Crystal & Space group & System & Theory & Result \\
\hline
Cd2ZnTe3 & Cc & V on Cd's site & the study of a defect (r2SCAN+rVV10, against HSE06's band edges) & defect formation energy E_f (E_F at midgap, most favorable chemical potentials) 1.16 eV; E_form (lowest-energy defect site, midgap E_F, growth conditions favouring the defect) 1.16 eV \\
silicon(IV) selenide & Ibam, No. 72 & Zn(Si) & the study of a defect (r2SCAN+rVV10, against HSE06's band edges, with one trapped carrier's self-interaction removed) & defect formation energy E_f (E_F at midgap, most favorable chemical potentials) 1.43 eV \\
1T-zirconium(IV) sulfide & P-3m1, No. 164 & Al(Zr) & the study of a defect (r2SCAN+rVV10, against HSE06's band edges) & defect formation energy E_f (E_F at midgap, most favorable chemical potentials) 1.07 eV \\
orthorhombic antiperovskite Ba3SiO & - & Ag(Ba) & the study of a defect (r2SCAN+rVV10, against HSE06's band edges) & defect formation energy E_f (E_F at midgap, most favorable chemical potentials) 1.37 eV; E_form (lowest-energy defect site, midgap E_F, growth conditions favouring the defect) 1.37 eV \\
perovskite GaYO3 & - & Ag(i) & the study of a defect (r2SCAN, against HSE06's band edges) & defect formation energy E_f (E_F at midgap, most favorable chemical potentials) 6.41 eV; energy to form the interstitial from its elemental reservoir at a mid-gap Fermi level 6.41 eV \\
HfBaN2 & P4/nmm, No. 129 & Va(N) & the study of a defect (r2SCAN, against HSE06's band edges) & defect formation energy E_f (E_F at midgap, most favorable chemical potentials) 0.15 eV \\
GaAl7N8 & Cm & Pd on Al's site & the study of a defect (r2SCAN, against HSE06's band edges) & defect formation energy E_f (E_F at midgap, most favorable chemical potentials) 6.22 eV \\
monoclinic hafnium dioxide & - & Lu(Hf) & the study of a defect (r2SCAN, against HSE06's band edges, with one trapped carrier's self-interaction removed) & defect formation energy E_f (E_F at midgap, most favorable chemical potentials) -0.17 eV \\
V2Te2O9 & Fdd2, No. 43 & Sb(Te) & the study of a defect (r2SCAN, against HSE06's band edges) & defect formation energy E_f (E_F at midgap, most favorable chemical potentials) 1.34 eV \\
La2W2O9 & P-1 & interstitial Ag & the study of a defect (r2SCAN, against HSE06's band edges) & defect formation energy E_f (E_F at midgap, most favorable chemical potentials) 1.45 eV; E_f(Ag_i) at E_F = E_VBM + E_g/2 with μ_Ag at its elemental value 1.45 eV \\
beta-magnesium molybdate & - & Zn(i) & the study of a defect (r2SCAN, against HSE06's band edges) & defect formation energy E_f (E_F at midgap, most favorable chemical potentials) 1.23 eV; energy to form the interstitial from its elemental reservoir at a mid-gap Fermi level 0.35 eV \\
magnesium dimolybdate & P2_1/c, No. 14 & Cu(i) & the study of a defect (r2SCAN, against HSE06's band edges) & defect formation energy E_f (E_F at midgap, most favorable chemical potentials) 0.45 eV; energy to form the interstitial from its elemental reservoir at a mid-gap Fermi level 0.05 eV \\